{"compound": "an As vacancy near the interface of Al2O3 on In0.5Ga0.5As(110)", "system": "5.0 Å into the In0.5Ga0.5As from interface 1, the upper (110) face of In0.5Ga0.5As against Al2O3, at a site bonded to 2 Ga + 2 In", "method": "TASK", "remark": "one site in one model; shallow levels aren't counted; includes a wider rearrangement of the stack", "preferred charge state in the p-type limit (Fermi level at the In0.5Ga0.5As VBM) [e]": 1, "stable charge state at the CBM of In0.5Ga0.5As [e]": -1}